Computed values

PBE predicts that rock-salt hafnium mononitride ((001)-plane biaxial strain: -2.4%) has a density of 14.26 g/cm³, an avg. NN distance r_NN of 2.213 Å, a shortest bond length from N to its first coordination sphere of 2.213 Å, a maximum first-shell N–neighbour separation r_max of 2.289 Å and a strain perpendicular to the (001) plane of 0.940 %. Measurements on unstrained HfN (fcc, Fm-3m) find a density of 13.84 g/cm³ (theoretical density).

PBEsol predicts that HfZrN2 (#51) has a density of 10.69 g/cm³ and an avg. NN distance r_NN of 2.262 Å.

PBE gives La2VCrO6 (#123) a density of 6.636 g/cm³, an avg. NN distance r_NN of 2.107 Å, a length of lattice vector a of 3.893 Å, a c lattice constant of 7.869 Å and an average nearest-neighbor distance at the 12-coordinate La site of 2.763 Å.

r2SCAN gives GaAlP2 (#160) a density of 3.234 g/cm³, an avg. NN distance r_NN of 2.365 Å, a length of lattice vector a of 3.862 Å, a c lattice constant of 18.92 Å and an average nearest-neighbor distance at the 4-coordinate P site of 2.365 Å.